We ran PET-OMat-S (machine-learned potential) on IrTa4 (I4/m, no. 87) and found that its lowest optical phonon frequency at Γ (imaginary shown as negative) is 101.3 cm⁻¹.
When Cu2ScYO4 (P-3m1, no. 164) (-2.4% (0001) biaxial strain) is calculated with r²SCAN, the V/N is 14 Å^3/atom.